According to HISS, Zn on Hf's site near the interface of amorphous HfO2 on amorphous In3GaZn2O8 (0.9 Å into the amorphous HfO2 from interface 2, at a site bonded to 8 O) (remark: one site in one model; includes a wider rearrangement of the stack; involves a charge at which the stack's own anions bond to each other; the same calculation in HSE06 missed its lab check) has a (0/-2) charge transition level above the VBM of amorphous In3GaZn2O8 of 2.13 eV. According to TASK, C substituting for O, with H added, near the a-Al2O3/a-In3GaZn2O8 interface (z = 2.3 Å into amorphous In3GaZn2O8, with z = 0 at interface 1) (remark: one site in one model; a metastable level in HSE06; the glass itself may hold the carrier; includes a wider rearrangement of the stack; its depth differs with its charge; the same calculation in HSE06 missed its lab check) has a (+4/+3) charge transition level above the VBM of amorphous In3GaZn2O8 of 0.39 eV, a (+2/+1) charge transition level above the VBM of amorphous In3GaZn2O8 of 0.70 eV and a (+1/0) charge transition level above the VBM of amorphous In3GaZn2O8 of 1.59 eV.